DFT-r2SCAN predicts that a Zn atom (bonded to 6 O; 2.58 Å from the defect) at interstitial H (charge +1; as a hydroxyl; nearest metals Zn at 2.3 Å, Zn at 2.3 Å, Zn at 2.6 Å, Zn at 2.6 Å and In at 2.8 Å) in InGaZnO4 in the amorphous phase (remark: such values missed their lab check; a learned potential made the glass) has a quadrupole coupling C_Q of ⁶⁷Zn of -22.5 MHz and a field-gradient asymmetry η of 0.43.